[mBEEF] hexagonal Hf3Zr3PdSb2 (P-62m): density of states N(E) averaged over approximately EF ± 0.2 eV = 0.650 states/eV per atom
[BLYP] tetragonal ReMoO6 (P4/mmm) (remark: doubtful: it includes the strain energy of another functional's geometry): heat of formation = -1.90 eV/atom
[rVV10] n-butane (C4H10), at 3 gigapascals (remark: doubtful): directional harmonic mean hole mass ⟨1/mh*⟩⁻¹ = 1.858 m₀
[hybrid DFT (HSE06)] cubic NaBaHgBi (F-43m): heat of formation = -0.70 eV/atom